Calculated properties

## ordered CdGe0.5Si0.5As2 [No. 82]
HSE06 + spin-orbit coupling results
undoped Seebeck coefficient (600 K): -558 μV/K
undoped Seebeck coefficient (900 K): -380 μV/K